An O atom (bonded to 2 Ga and 1 Zn; 2.62 Å from the defect) at an O vacancy with one H 3.5 Å away (charge -1; as H on metal; the missing O was bonded to 1 Ga and 3 Zn; the metals nearest to the vacant site are Zn at 1.5 Å, Ga at 1.7 Å, Zn at 2.0 Å, In at 3.3 Å and Ga at 3.5 Å) in a-InGaZnO (In:Ga:Zn = 3:2:1) was studied in r2SCAN (remark: not checked against measurements; a learned potential made the glass; metals trap two of the electrons, and in HSE06 such forms are almost never as stable as charge +1; without the cell's charged background, about 0.2 eV higher per unit of positive charge; with the core hole its sign may differ), where its initial-state O 1s binding-energy shift (relative to its element's mean in the defect-free film) equals 0.18 eV and its initial-state O 1s binding-energy shift (relative to the same atom without the defect) equals -0.10 eV.
Within r2SCAN, a defect pair of a La substitutional on Zr and a C substitutional on O in HfZrO4 (Pc) (polar orthorhombic polymorph, (001) planes occupied alternately by hafnium and zirconium, defect of net charge +1 at the oxygen position 2.13 to 2.25 Å from 2 Hf and 2.13 to 2.26 Å from 2 Zr) (remark: such values missed their lab check) is found to have an initial-state O 1s binding-energy shift from the perfect crystal (one atom 5.0 Å from the defect's centre) of 0.39 eV.
A Re interstitial defect in Ta4N3 (I4/mmm) (ordered-vacancy NaCl-type structure) was studied in PBEsol on r2SCAN geometries (remark: not checked against measurements), where its solution energy (against bulk Re) equals 8.18 eV.
A free-standing (110) slab, 0.62 nm thick, of CoSi (P213) (12 atomic layers, Si-terminated on both faces and cut 0.58 Å above the next Co/Si layer, ordered O adlayer of 3.7 atoms/nm² on the top face, 300 K, current along [001]) was studied in PBEsol on rescaled r2SCAN geometries (remark: not checked against measurements; functionals differ widely on its moments), where its ballistic conductance per width equals 2.47 G₀/nm, its ballistic conductance per cross-sectional area equals 0.308 ×10¹⁵ S/m², its ratio to the bulk's ballistic conductance per area equals 4.07, its ratio to the bulk's conductivity (at the same constant relaxation time) equals 3.03, its share of the ballistic conductance in the majority spin channel equals 52 % and its ratio to the clean film's ballistic conductance (along the same crystal direction) equals 0.640.